DFT results

compound  system  method  remark  Ru-Cl separation at the saddle point (bond formed in the reaction) [angstrom]  interatomic Ru-Cl distance in the activated complex (bond cleaved by the reaction) [angstrom]  lower bound on the imaginary frequency of the transition state [cm^-1]
Ru(10-10) + 1.1 Cl nm⁻² (terrace)  etch step *RuO2Cl + *Cl → RuO2Cl2(g) (the Ru is an adatom, and takes Cl from the terrace), 0.92 nm² surface cell  r2SCAN+rVV10  r2SCAN+rVV10's magnetism here may be an artefact  3.30  3.57  67